DFT results

Pt-Sn-Bi compound Pt$_3$SnBi$_5$ in P2/m, (013) face / DFT (r2SCAN) (remark: on (013), next to Pt) / barrier to splitting gaseous H2 in r2SCAN: 0.16 eV / transition-state energy for splitting H2 in r2SCAN: 0.16 eV
tetragonal silver indium selenide(102) surface / DFT (r2SCAN) (remark: on (102), next to In and Se) / barrier to splitting gaseous H2 in r2SCAN: 0.627 eV / barrier to splitting adsorbed H2 in r2SCAN: 0.68 eV / transition-state energy for splitting H2 in r2SCAN: 0.63 eV / energy of H2's fragments side by side in r2SCAN: -0.01 eV